Calculated properties

- orthorhombic Cs1 Cu1 Se1 (space group Cmcm): r2SCAN+D4 enthalpy of formation -0.8 eV atom⁻¹
- orthorhombic As1 P1 Sr2 Zn1 (space group Cmc2$_{1}$): PET-OMat-S+D3(BJ) (machine-learned potential) enthalpy of formation -1.0 eV atom⁻¹
- InSb3SeTe5 (space group R3m): PET-OMAD-S (machine-learned potential) (remark: doubtful: it includes the strain energy of another functional's geometry) enthalpy of formation -0.2 eV atom⁻¹
- orthorhombic Be1 Pb2 S3 (space group Immm): DFT (PBEsol) enthalpy of formation -0.4 eV atom⁻¹
- CuAgIn2S4 (space group I-4): r2SCAN+SOC enthalpy of formation -0.6 eV atom⁻¹
- tetragonal Hf2 Ir1 (space group I4/mmm): optPBE-vdW enthalpy of formation -0.7 eV atom⁻¹
- monoclinic Au2 Cd1 Ge1 Se2 Te2 (space group C2): optB86b-vdW (remark: doubtful: it includes the strain energy of another functional's geometry) enthalpy of formation -0.1 eV atom⁻¹
- tetragonal C1 Hf2 N2 Nb1 (space group I4/mmm): SCAN enthalpy of formation -1.6 eV atom⁻¹
- tetragonal Ni1 Pt2 Sc1 (space group P4/mmm): optPBE-vdW enthalpy of formation -0.9 eV atom⁻¹
- trigonal Al1 Li1 Se2 (space group P$\bar{3}$m1): r2SCAN+SOC (remark: doubtful: it includes the strain energy of another functional's geometry) enthalpy of formation -1.2 eV atom⁻¹
- tetragonal Au1 Cu1 Pd1 Ti1 (space group I$\bar{4}$m2): DFT (PBEsol) enthalpy of formation -0.4 eV atom⁻¹
- trigonal Hf2 Nb1 Se8 Sn1 (space group P3m1): MS1 (remark: doubtful: it includes the strain energy of another functional's geometry) enthalpy of formation -0.9 eV atom⁻¹